Calculated properties

amorphous Ta2O5 with 4.7 OH per nm², bis(cyclopentadienyl)ruthenium adsorbed, 1.27 nm² cell
functional: transition-state theory on optB88-vdW//r2SCAN+rVV10
remark: not checked against measurements; one patch of a glass that a learned potential made; the slab has a lower form
Arrhenius parameter E$_a$ of molecular desorption at 250 °C: 1.09 eV
log10 of the molecular desorption rate constant in s⁻¹ at 150 °C: 3.7
log10 of the molecular desorption rate constant in s⁻¹ at 250 °C: 6.2
log10 of the molecular desorption rate constant in s⁻¹ at 350 °C: 7.9
log10 of the molecular desorption rate constant in s⁻¹ at 450 °C: 9.1

(0001) Ti$_5$Si$_3$ surface (P6$_3$/mcm, #193), outer planes as cut: Ti3Si3/Ti2/Ti3Si3/Ti2 at depths of 0.0/1.3/2.6/3.8 Å
functional: RPBE//rev-vdW-DF2
remark: not checked against measurements
electron work function: 4.2 eV
experiment: Ti5Si3 (P63/mcm): work function 3.71 eV